Calculated properties

formula & symmetry & system & method & remark & result \\
\hline
TlYCl6 & P21/c & (100) surface & HSE06, with the vacuum from r²SCAN+rVV10 & - & HSE06 ionisation potential (IP) 8.84 eV; depth of the HSE06 conduction band edge below the vacuum level at the most stable surface 6.24 eV \\
MgScHf2N4 & Pmma & - & r2SCAN meta-GGA & - & G-modulus 178 GPa; Young's modulus 426 GPa \\
Mg3CdS4 & Cmmm & - & r²SCAN+rVV10 & - & computed VBM–CBM gap 2.19 eV \\
Ge$_4$K$_2$Ni$_4$Sr & I4/mmm & - & r²SCAN+rVV10 & - & theoretical density 5.05 g/cm3; energy relative to competing phases 78 meV per atom; cohesive energy 3.92 eV atom⁻¹; DOS at E$_F$ 0.55 per eV per atom \\
C$_2$Mo$_2$O$_2$W(11$\bar{2}$0) slab & R$\bar{3}$m & - & r2SCAN meta-GGA & - & surface formation energy 3.21 J m-2 \\
Cu$_7$NiO$_8$ & P4/mmm & face: (0 0 1) & r²SCAN+U, with faces that a learned potential relaxed and DFT didn't & - & E$_{form}$ of a 5 nm particle from MLFF-relaxed slabs not re-relaxed in DFT -0.699 eV atom⁻¹ \\
Ba$_3$BiO$_5$ & C2 & temperature: 300, doping: 20 & r²SCAN with spin-orbit coupling & - & conductivity effective mass at an electron concentration of 10²⁰ cm⁻³ and 300 K 0.47 m_e; peak thermoelectric power factor (PF) for electrons at 300 K with a constant relaxation time of 10 fs 2.6 μW/(cm K²); maximum n-type power factor along the best axis at 300 K (τ = 10 fs) 4.7 μW/(cm K²); inertial (conductivity) effective mass at 300 K with 10²⁰ holes/cm³ 0.89 m_e; (S²σ)_max for hole doping (CRTA, τ = 10 fs, T = 300 K) 7.3 μW/(cm K²); doping-optimized p-type power factor along the most favorable axis at 300 K for a 10 fs scattering time 11.2 μW/(cm K²) \\
CsLu3Zr2N6 & P-3m1 & - & r2SCAN meta-GGA & - & G-modulus 93 GPa; Young's modulus 231 GPa \\
PbTe$_3$Y$_4$ & I4/mmm & - & r²SCAN+rVV10 & - & G-modulus 37 GPa; Young's modulus 92 GPa \\
Nb$_2$O$_{12}$Sr$_7$(01$\bar{1}$2) slab & R32 & - & r2SCAN meta-GGA & - & surface formation energy 1.00 J m-2 \\
Mg$_2$N$_3$Nb & C2/m & - & HSE06 hybrid DFT & - & computed VBM–CBM gap 1.78 eV \\
Al$_6$HfO$_{48}$Si$_{16}$Tc & P1 & - & r²SCAN+rVV10 & the magnetic order is undecided & net spin moment 0.04 Bohr magnetons per atom \\
VP2O7 & I212121 & - & r²SCAN+U & - & B$_0$ 50 GPa \\
Cd$_2$Mg$_{12}$SnTe$_{16}$ & Imm2 & - & r²SCAN+rVV10 & - & theoretical density 4.22 g/cm3; cohesive energy 3.04 eV atom⁻¹ \\
GaGeKSe$_4$ & I$\bar{4}$ & - & r²SCAN+rVV10 & - & G-modulus 12.9 GPa; Young's modulus 32.3 GPa \\
Bi$_3$Ge$_2$O$_{11}$Pt & Pc & - & r2SCAN meta-GGA & - & atomic volume 11.7 A^3/atom \\
Ga$_4$Zr & Cmmm & - & r2SCAN meta-GGA & - & atomic volume 17.2 A^3/atom \\
F$_2$N$_7$Pr$_{12}$ & C2/m & - & r2SCAN meta-GGA & - & atomic volume 20.9 A^3/atom \\
Ba4CuAsS3 & P63/mmc & - & HSE06 hybrid DFT & - & computed minimum direct band gap 1.71 eV; computed fundamental gap including spin–orbit effects 0.99 eV \\
NiPt3Be2 & P4/mmm & - & r2SCAN meta-GGA & - & atomic volume 11.8 A^3/atom \\
NiSbZr & Pnma & - & r2SCAN meta-GGA & - & ΔH$_f$ -0.69 eV atom⁻¹ \\
CaMg$_2$Pt(101) slab & Pnma & - & r2SCAN meta-GGA & - & work function φ 2.56 eV \\
Cu$_2$Mo$_3$Se$_8$Ti & R$\bar{3}$m & - & r²SCAN+rVV10 & - & B$_0$ 85 GPa \\
KO$_8$Ta$_3$(010) slab & Cmcm & - & r²SCAN+rVV10 & - & E$_{vac}$ − E$_{VBM}$ 6.08 eV \\